1. SiH2SiH2* dissociation to 2 SiH2* on the Co/Si termination of CoSi(100): harmonic transition-state theory on rev-vdW-DF2 (remark: this method missed its lab check on barriers; the saddle has no imaginary mode on a rigid slab) log10 of the forward rate constant in s⁻¹ (200 °C) 6.4, log10 of the forward rate constant in s⁻¹ (300 °C) 7.6, log10 of the forward rate constant in s⁻¹ (400 °C) 8.5, log10 of the backward rate constant in s⁻¹ (300 °C, per site at unit coverages) 9.7
2. amorphous mixed oxide of indium, gallium and zinc in the atomic proportions 3:1:2, Zn atom (bonded to 4 O; 3.38 Å from the defect) at an O vacancy holding two H (charge +2; as one H on metal and a hydroxyl; the missing O was bonded to 2 In and 1 Ga; nearest metals In at 2.1 Å, In at 2.4 Å, Ga at 2.4 Å, Ga at 3.2 Å and Zn at 3.5 Å): r2SCAN (remark: not checked against measurements; a learned potential made the glass; without the cell's charged background, about 0.2 eV higher per unit of positive charge; with the core hole its sign may differ) initial-state Zn 1s binding-energy shift (relative to its element's mean in the defect-free film) 0.52 eV, initial-state Zn 1s binding-energy shift (relative to the same atom without the defect) 0.21 eV
3. free-standing (111) slab of polar orthorhombic (Pca21) HfO2 with 5 cation layers, polar axis c, with 2 H2O taken up on each face per 45 Å² cell: r2SCAN+rVV10 (remark: not checked against measurements) change from the bulk in the spacing between cation layers 1 and 2 (counted from the polarization's positive face) 2.2 %, change from the bulk in the spacing between cation layers 2 and 3 (counted from the polarization's positive face) 1.0 %, change from the bulk in the spacing between cation layers 3 and 4 (counted from the polarization's positive face) 0.9 %, change from the bulk in the spacing between cation layers 4 and 5 (counted from the polarization's positive face) 0.9 %
4. gas-phase ligand exchange between TiBr4 and SiH2Cl2 to form TiBr3Cl and SiH2BrCl: ωB97X-D3(BJ) Ti-Br distance (reacting bond in the first reactant) 2.30 Å, Ti-Br Mayer bond order (reacting bond in the first reactant) 1.24, Hirshfeld charge on the Ti in the first reactant 0.30 e, Si-Cl distance (reacting bond in the second reactant) 2.04 Å, Si-Cl Mayer bond order (reacting bond in the second reactant) 1.18, Hirshfeld charge on the Si in the second reactant 0.35 e
5. beta-silicon nitride, interstitial boron diffusion, path: the lowest for long-range travel along one line, charge +1: HSE06 (remark: not checked against measurements) lowest principal value of the saddle's elastic dipole less the ground state's orientation average (positive if it expands the crystal) 2.8 eV, middle principal value of the saddle's elastic dipole less the ground state's orientation average (positive if it expands the crystal) 4.8 eV, highest principal value of the saddle's elastic dipole less the ground state's orientation average (positive if it expands the crystal) 23.9 eV
6. amorphous oxide of Ga and Zn in the atomic ratio 1:2, O atom (bonded to 1 Ga and 2 Zn; to 2 Ga and 2 Zn without the defect; 3.09 Å from the defect) at interstitial H (charge -1; as H on metal; nearest metals Zn at 1.6 Å, Zn at 1.8 Å, Ga at 2.8 Å, Ga at 2.9 Å and Ga at 3.1 Å): r2SCAN (remark: not checked against measurements; a learned potential made the glass; usually not the lowest form at this charge; without the cell's charged background, about 0.2 eV higher per unit of positive charge; with the core hole its sign may differ) initial-state O 1s binding-energy shift (relative to its element's mean in the defect-free film) -0.27 eV, initial-state O 1s binding-energy shift (relative to the same atom without the defect) -0.28 eV
7. reaction AlH(N(CH3)2)2* → Al(N(CH3)2)2* + H* on Al/Ni-terminated NiAl(110): RPBE//rev-vdW-DF2 (remark: this method puts whole depositions too far uphill) reaction energy (each species adsorbed separately) -0.06 eV
8. gas-phase reaction SiFI3 → SiFI + I2: RPBE//PBE0-D3(BJ) (remark: not checked against measurements) reaction enthalpy at 298 K 232.7 kJ/mol